With PBEsol on r²SCAN+rVV10 geometries, we obtain for a free-standing (111) film of 3 cation layers cut from polar orthorhombic (Pca21) HfO2 (polar axis c, with 4 H2O taken up on each face and 1 × (H⁺ taken off on the positive face and H⁺ added on the negative face) per 45 Å² cell) (remark: not checked against measurements) a surface energy (mean of both faces, relative to the crystal and free H2O at 0 K) of -0.42 J/m2, an energy relative to the bulk monoclinic (P21/c) phase and free H2O at 0 K of -136.9 meV per cation, an energy of the crystal that it was cut from relative to the bulk monoclinic (P21/c) phase of 60.0 meV per cation and an energy change from the bare film (per cell, taking up H2O, negative if favorable) of -9.907 eV.
Calculations on a free-standing (201) slab of antipolar orthorhombic (Pbca) Hf₀.₅Zr₀.₅O₂ with 8 cation layers (indices based on a 10.0 × 5.2 × 5.1 Å unit cell, layered Hf/Zr ordering, bare surfaces) with LDA on r²SCAN+rVV10 geometries (remark: not checked against measurements) yield a surface energy (mean of both faces) of 1.77 J/m2, an energy relative to the bulk monoclinic (P21/c) phase of 542.4 meV per cation, an energy of the crystal that it was cut from relative to the bulk monoclinic (P21/c) phase of 26.8 meV per cation and a magnitude of the difference between its faces' vacuum levels of 0.01 eV.
With LDA on r²SCAN+rVV10 geometries, we obtain for a freestanding (010)-oriented ZrO₂ thin film 6 cation layers thick, cut from the ferroelectric orthorhombic Pca2_1 phase (c as the polar axis, biaxial strain of +3%, no adsorbates) (remark: not checked against measurements; it may have no barrier to the lower form; only metastable) a surface energy (mean of both faces, relative to the equally strained crystal) of 1.75 J/m2, an energy relative to the bulk monoclinic (P21/c) phase without strain of 672.0 meV per cation and a magnitude of the difference between its faces' vacuum levels of 0.00 eV.